{"formula": "PbSn4Ge3", "sg": "P3m1", "xc": "DFT-LDA", "E_f [eV atom⁻¹]": 0.11}
{"formula": "TiSi2O6", "sg": "C2", "case": "-3.6% uniaxial strain along [010], other dimensions held", "xc": "GGA-PBEsol", "remark": "doubtful", "conduction-band effective mass [mₑ]": 7.04}
{"formula": "Co3Rh", "sg": "P-6m2", "case": "under 20 GPa", "xc": "GGA-PBEsol", "dilatation ΔV/V [%]": -6.685}
{"formula": "α-NaOH", "sg": "Cmcm", "xc": "HSEsol", "calculated smallest valence-to-conduction band gap at the same k-point [eV]": 4.408}